Hf6GeAs2 [P-6]; r²SCAN; volume 19 Å³/atom
rhombohedral HgInAsS [R3m]; SOGGA; elastic constant C44 18.98 GPa; Poisson's ratio (Hill average) 0.335; longitudinal speed of sound in a polycrystal 3.623 km/s; transverse speed of sound in a polycrystal 1.807 km/s; elastic Debye temperature 202.1 K